Calculated properties

Within PBE0-D3(BJ)//ωB97X-D3(BJ), the gas-phase dissociative ionization e⁻ + Fe(iPr-amd)2 → Fe(iPr-amd) + iPr-amd⁺ (rearranged) + 2 e⁻ (iPr-amd: N,N'-diisopropylacetamidinato) (remark: not checked against measurements; a ground state's spin is unsure) is found to have a thermochemical threshold at 0 K of 9.79 eV.

Within LC-ωPBE-D3(BJ)/SMD//B3LYP-D4, the aqueous cleavage of the Ta-N bond of TaO(OH)2-NHTaO(OH)2 (a cluster model of the oxidised surface of a nitride of Ta) by HO2⁻ (keeping its O-O bond) (3 further explicit waters, etchant at 1 mol/L, a path on which the metal first binds the new group) (remark: this method missed its lab check; the metal has fewer neighbors than in many solids, so may react far more easily than its film; the metal may hold too few waters; ωB97M-V's barriers on metals are below measured ones; forms with a further bridge, which can be much lower, were left out) is found to have an activation free energy at 25 °C (largest rise from the reactants or any earlier minimum) of 69.2 kJ mol⁻¹ and a log10 of the Eyring rate constant per bond (s⁻¹) at 25 °C and 1 M etchant of 0.7.

N on O's site in amorphous InGaZnO4 (at an O site originally bonded to Ga at 1.92 Å, Zn at 2.00 Å, Ga at 2.11 Å, In at 2.25 Å) was studied in r2SCAN (remark: a learned potential made the glass; not checked against measurements, and a related check on crystals missed; one site in one model; includes a lasting rearrangement of the glass), where its ΔE_rxn of O vacancy filling (½N₂ reference, charge 0 → -1, EF = EC, negative when favored) equals -0.49 eV and its ΔE_rxn of O vacancy filling (½N₂ reference, charge +2 → -1, EF = EC, negative when favored) equals 0.32 eV.

Within HSE06 on r2SCAN geometries, an O atom (bonded to 4 Zn; 3.70 Å from the defect) at interstitial H (charge -1; as a hydroxyl; nearest metals Zn at 2.3 Å, Zn at 2.3 Å, Zn at 2.4 Å, Zn at 2.4 Å and Zn at 2.5 Å) in Ga-Zn-O in the amorphous phase (Ga:Zn at. ratio 1:5) (remark: such values missed their lab check; a learned potential made the glass; it may ionize in a larger cell; metals trap two of the electrons, and in HSE06 such forms are almost never as stable as charge +1; includes a lasting rearrangement of the glass) is found to have an electric quadrupole coupling constant C_Q of the O-17 nucleus of -3.65 MHz.

Within RPBE-D3//r2SCAN+rVV10, XeF₂ on CH₃-terminated Si(111), all top-layer Si dangling bonds capped by CH₃ (coverage 0.87 per nm², reacted: split into Xe (unbound), CH3F (with CH3 from the surface, unbound) and F (on Si), 2 Xe-F bonds opened) (remark: not checked against measurements; other products may be lower) is found to have an E_ads for reactive adsorption from the gas phase (negative if exothermic) of -4.46 eV.

The etch step (*N)3Si(NH2) + HF(g) + HF(g) → (*N)3SiF + HF(g) + NH3(g) (HF replacing NH2, with a second HF as the proton's relay) on β-Si₃N₄(10-10) surface with 4.5 NH₂ groups and 4.5 NH groups per nm² (1.32 nm² cell) was studied in r2SCAN+rVV10, where its ZPE contribution to the overall reaction energy (reactants and products both separated) equals 0.02 eV.

Within r2SCAN molecular dynamics, the recoil ejection of N from the surface of initially bare Mo(110), then modified (added N: 7.2 per nm²) (kick along the outward normal to the N atom, which has 3 N-Mo bonds to the surface and is outermost, 0.84 nm² cell at 0 K) (remark: this method missed its lab check on differences between elements' cohesive energies; from the kinematics of one elastic head-on hit from behind, so not a sputtering threshold) is found to have a minimum He projectile energy E_min for the threshold recoil of 9.56 eV, a minimum Ne projectile energy E_min for the threshold recoil of 6.83 eV, a minimum Ar projectile energy E_min for the threshold recoil of 8.59 eV, a minimum Kr projectile energy E_min for the threshold recoil of 13.5 eV, a minimum Xe projectile energy E_min for the threshold recoil of 19.0 eV and an electron energy Ee required to produce the threshold recoil in a head-on elastic collision of 40.6 keV.

Within rev-vdW-DF2, a single H atom bound to the Si-terminated tetragonal WSi₂(112) slab already carrying 9.6 Cl adatoms per nm² (1.24 nm² cell) (remark: the surface itself rearranges; the layer rearranges into a lower form than its reference; the search may have missed a lower arrangement of the layer; may include a further rebuilding of the surface) is found to have a Bader charge on the adsorbate (net) of -0.64 e, an adsorption-induced work function shift Δφ of 0.04 eV and an upper end of the adsorbate's harmonic vibrational spectrum of 1757 1/cm.

The reaction P-O + CH3OH → P-OCH3 + H-O of one molecule with one P-O bond in phosphosilicate glass (PSG) with P:Si = 1:8 (Si₃₂P₄O₇₄ model) (at one 1.58 Å bond picked for a low transition state, with the attacked P bonded to 4 O, and the leaving O to 1 P and 1 Si at an angle of 137° to the bond) was studied in PBE0-D3(BJ) on r2SCAN+rVV10 geometries (remark: the same calculation in r2SCAN+rVV10 missed its lab check on reaction energies; the glass is a bond-switching model), where its reaction energy ΔE referenced to the isolated molecule and the bare glass, negative if favorable equals -0.31 eV.

Within HSE06, interstitial Ag in 4H-SiC (space group P63mc) (4H polytype, charge 0, spin 1/2, about Cs symmetry, nucleus: Ag with 5 C at 2.00 to 2.44 Å and 5 Si at 2.15 to 2.46 Å, part of the defect, 2.15 Å from the atom with the most spin) (remark: transition-metal guests' couplings missed their lab check; this charge is never the stable one) is found to have a ¹⁰⁷Ag isotropic hyperfine parameter A_iso of 9.22 MHz and a ¹⁰⁷Ag dipolar hyperfine coupling T (A∥ = a_iso + 2T) of -3.61 MHz.

Within rev-vdW-DF2, SiH₃SiH₂ adsorbed on the Rh(211) surface precovered with 3.7 × 10^14 Si atoms/cm² (1.07 nm² cell) (remark: a bond is so stretched that an adsorbate may be little more than its pieces; a pose with a barely broken bond is lower; an adsorbed state may be short-lived) is found to have a d_min(Si–Rh), adsorbate Si to surface Rh of 2.29 Å, a d_min(H–Rh), adsorbate H to surface Rh of 1.64 Å, a maximum Si-H bond length within the adsorbate of 1.86 Å and a Si–Si bond distance in the adsorbate of 2.35 Å.

Within r2SCAN+rVV10, the ligand transfer F* + Al(CH3)3 → CH3* + AlF(CH3)2, which hands CH3 to a top Al atom (originally bonded to 2 O and 2 F; already with 2 CH3 in place of as many F) on fluorinated α-Al2O3(0001), with 10.2 F per nm² (1.37 nm² cell) (remark: not checked against measurements; other bonds change too; the product has a lower form; the starting surface has a lower form) is found to have an overall reaction energy, separated reactants to separated products of 3.04 eV and an energy to desorb the gaseous product of 2.51 eV.